First-principles data

r²SCAN run on Ruddlesden-Popper Sr3Fe2O6, (001)-oriented surface finished: surface formation energy = 0.7 J m-2
r²SCAN run on tetragonal YMn2Ge2 (I4/mmm), (104)-oriented surface finished: surface formation energy = 1.2 J m-2
r²SCAN run on mullite-type Al5O6(BO3), (021)-oriented surface (remark: may be polar) finished: surface formation energy = 1.4 J m-2
r²SCAN run on hexagonal YCo3Ni2 (P6/mmm), (10-10)-oriented surface finished: surface formation energy = 2.0 J m-2